Simulation summary

hexagonal ReWSe4 (P-6m2) was studied in DFT (LDA), where its density of states within about 0.2 eV of the Fermi level equals 0.618 states/eV per atom, its spin polarisation near the Fermi level equals 4.65 % and its largest spin moment on one atom equals 0.204 μB.
Within DFT (r2SCAN), monoclinic Nb3Ti2N5 (C2/m) (-1% uniaxial deformation along [100]) is found to have a density of states within about 0.2 eV of the Fermi level of 0.419 states/eV per atom, an energy relative to the unstrained cell of 0.903 meV/atom and a uniaxial stress, positive in tension of -2.484 GPa.
Within revPBE, hexagonal InCoNi (P63/mmc) is found to have a density of states within about 0.2 eV of the Fermi level of 1.268 states/eV per atom, a spin polarisation near the Fermi level of -49.07 % and a largest spin moment on one atom of 0.915 μB.
Within DFT (LDA), Mn3Al (I4/mmm) is found to have a density of states within about 0.2 eV of the Fermi level of 1.113 states/eV per atom, a mean Fermi velocity of 2.385 10⁵ m/s, a spin polarisation near the Fermi level of -36.24 % and a largest spin moment on one atom of 2.076 μB.